{"formula": "lanthanum atom replacing platinum in a free-standing 1T-PtSe2 monolayer", "xc": "r²SCAN+rVV10 + spin-orbit coupling", "remark": "such values missed their lab check", "transition level above valence band (+1/0) [eV]": -0.14, "transition level below conduction band (+1/0) [eV]": 1.54, "transition level relative to the vacuum level (+1/0) [eV]": -5.89, "transition level above valence band (0/-1) [eV]": 0.75, "transition level below conduction band (0/-1) [eV]": 0.64, "transition level relative to the vacuum level (0/-1) [eV]": -5.00}
{"formula": "amorphous gallium-zinc oxide (5:1 Ga:Zn)", "case": "O atom (neighbours Ga at 1.88 Å (which has 4 O), Ga at 1.92 Å (3 O), Ga at 1.92 Å (5 O); 2.74 Å from the defect) at an O vacancy (charge +1; the missing O was bonded to 2 Ga and 1 Zn; nearest metals Ga at 1.6 Å, Zn at 2.0 Å, Ga at 2.5 Å, Ga at 2.8 Å and Ga at 3.2 Å)", "xc": "HSE06 on r²SCAN geometries", "remark": "a learned potential made the glass; this form is never the stable one in HSE06", "net s spin on the atom (in its PAW sphere) [electrons]": 0.009, "net p spin on the atom (in its PAW sphere) [electrons]": 0.050}
{"formula": "amorphous In-Zn oxide (In:Zn = 1:1)", "case": "In atom (bonded to 6 O; 2.94 Å from the defect) at interstitial H (charge +1; as a hydroxyl; nearest metals Zn at 2.3 Å, Zn at 2.5 Å, In at 2.6 Å, Zn at 2.9 Å and In at 2.9 Å)", "xc": "HSE06 on r²SCAN geometries", "remark": "such values missed their lab check, which had only other elements; a learned potential made the glass", "quadrupole coupling C_Q of ¹¹⁵In [MHz]": 273}
{"formula": "H2 on C6H6/Mo(110) at a precoverage of 1.1 C6H6/nm²", "case": "slab area 1.75 × 10⁻¹⁴ cm² per cell", "xc": "RPBE//rev-vdW-DF2", "remark": "the same calculation in rev-vdW-DF2 missed its lab check on clean surfaces", "adsorption energy (negative if bound) [eV]": -0.19}
{"formula": "amorphous indium gallium zinc oxide with an atomic ratio of In:Ga:Zn = 5:1:3", "case": "In atom (neighbours O at 2.06, 2.09, 2.12, 2.19 and 2.32 Å; nearest metal In at 3.06 Å; 2.27 Å from the defect) at an O vacancy (charge +2; the missing O was bonded to 3 In; nearest metals In at 2.3 Å, In at 2.6 Å, In at 2.6 Å, Zn at 2.9 Å and In at 2.9 Å)", "xc": "r²SCAN ΔSCF", "remark": "not checked against measurements; a learned potential made the glass; without the cell's charged background, about 0.2 eV higher per unit of positive charge", "core-level In 3d binding-energy shift (relative to its element's mean in the defect-free film) [eV]": 0.15}
{"formula": "InGaZnO4 (amorphous, low density, 5.24 g/cm³)", "case": "Zn atom (bonded to 4 O at 1.93 to 2.02 Å) (the higher in coupling of 2 such), pristine structure from quench run 8", "xc": "r²SCAN with semicore states", "remark": "such values missed their lab check; a learned potential made the glass", "quadrupole coupling C_Q of ⁶⁷Zn [MHz]": -18.2}
{"formula": "regular Si-Si bond near the SiO2/Si0.75Ge0.25(001) interface with Si0.75Ge0.25 strained to Si", "case": "1.6 Å into the Si0.75Ge0.25 from interface 1, total charge 0, reaction: Si-Si + H2 → Si-H + H-Si", "xc": "r²SCAN + harmonic transition-state theory", "remark": "one path at one site in one model; only H's modes are counted; no tunnelling; not checked against measurements", "kinetic isotope effect on the reverse rate, hydrogen over deuterium (at 125 °C)": 3.0, "kinetic isotope effect on the reverse rate, hydrogen over deuterium (at 400 °C)": 2.0}
{"formula": "bare AlN(10-10)", "case": "etch step CH3F(g) → CH3 (on 1 N) + F (on 1 Al) (CH3F breaking its C-F bond), 0.93 nm² cell", "xc": "HSE06-D3(BJ)//r²SCAN+rVV10", "remark": "not checked against measurements", "activation barrier (from the adsorbed state) [eV]": 1.11, "transition-state energy (relative to the separated reactants) [eV]": 0.22, "reverse barrier [eV]": 3.96}
{"formula": "gas-phase reaction CH3C(O)OH + cyclo[CH2SiH2CH2SiH2] → CH3SiH2CH2SiH2OC(CH3)O", "case": "second reactant: a molecular model of a carbosilane ring of two Si; surface modeled: a low-k organosilicate", "xc": "transition-state theory with Eckart tunneling on PBE0-D3(BJ)//ωB97X-D3(BJ)", "remark": "not checked against measurements", "log10 of the rate constant in cm³ molecule⁻¹ s⁻¹ (100 °C, high-pressure limit)": -27.6, "log10 of the rate constant in cm³ molecule⁻¹ s⁻¹ (200 °C, high-pressure limit)": -25.0, "log10 of the rate constant in cm³ molecule⁻¹ s⁻¹ (300 °C, high-pressure limit)": -23.3, "log10 of the rate constant in cm³ molecule⁻¹ s⁻¹ (400 °C, high-pressure limit)": -22.1}
{"formula": "Hf0.5Zr0.5O2 in the polar orthorhombic Pca2_1 phase", "case": "(101) layer biaxially strained by -3%, one Hf16Zr16O64 quasirandom cell, no configurational averaging", "xc": "r²SCAN+rVV10", "remark": "not checked against measurements", "mean static permittivity (at fixed strain)": 21.7, "static permittivity normal to the film (at fixed strain)": 23.5, "mean optical permittivity": 4.92, "static permittivity along the long axis a (at fixed strain)": 19.4, "static permittivity along b (at fixed strain)": 21.4, "static permittivity along the polar axis c (at fixed strain)": 24.1}
{"formula": "alpha-TeO2", "case": "F_O", "xc": "HSE06", "remark": "the host's gap may be too narrow; this method missed its lab check", "transition level above valence band (+1/-1) [eV]": 2.82, "transition level below conduction band (+1/-1) [eV]": 1.39}
{"formula": "luzonite-type Ga0.75Al0.25As", "case": "Zn_Al, ordered alloy, chemical potentials referenced to the elemental phases", "xc": "r²SCAN with HSE06 band edges", "remark": "not checked against measurements", "formation energy with Fermi level in mid gap [eV]": 0.64, "most stable charge with Fermi level in mid gap [e]": -1}
{"formula": "surface-bound SiI2CH3 on silicon-terminated C54-TiSi2(111)", "xc": "rev-vdW-DF2", "shortest bond from adsorbate Si to surface Ti [Å]": 2.58, "shortest bond from adsorbate Si to surface Si [Å]": 2.79, "shortest bond from adsorbate I to surface Si [Å]": 3.00, "C-H bond length within the adsorbate [Å]": 1.10, "C-Si bond length within the adsorbate [Å]": 1.90, "longest Si-I bond length within the adsorbate [Å]": 2.66}
{"formula": "TiN(100) (clean surface)", "case": "reaction [C2H3O2]* + Mo(C6H6)2 → [C2H3O2]Mo(C6H6)* + C6H6 at a full inhibitor layer of acetic acid (bound by AcOH → C2H3O2* + ½ H2; 5.6 per nm²), less one molecule per cell,, 1.78 nm² slab cell, gas phase at 10 Pa", "xc": "transition-state theory on r²SCAN+rVV10", "remark": "not checked against measurements; its electronic state is in doubt; with estimated vibrations", "Arrhenius activation energy of desorption of the gaseous product (250 °C) [eV]": 0.33, "log10 of the prefactor of desorption of the gaseous product in s⁻¹ (250 °C)": 15.9, "log10 of the rate constant of desorption of the gaseous product in s⁻¹ (250 °C)": 12.7}
{"formula": "Ru(0001) slab, initially bare, with H surface coverage of 4.0 atoms per square nanometre", "case": "reaction H(g) → H(surface), periodic surface cell, 0.76 nm² in area", "xc": "rev-vdW-DF2//r²SCAN+rVV10", "remark": "r2SCAN+rVV10 missed its lab check", "mean reaction energy (from zero up to this coverage) [eV]": -3.04}
{"formula": "Lu- and Ta-codoped o-HfO2 (Pca2₁), Lu at 6.25% and Ta at 6.25% of the cation sublattice", "case": "zero external stress, one special quasi-random Hf28Lu2Ta2O64 cell, domain-wall-free switching with interchange of the spacer and polar layers", "xc": "LDA", "remark": "not checked against measurements", "energy of the reversed state relative to the start, with the dopants left in place [meV per formula unit]": -1.1, "spontaneous polarization (half the charge switched along c) [μC/cm²]": 56.8}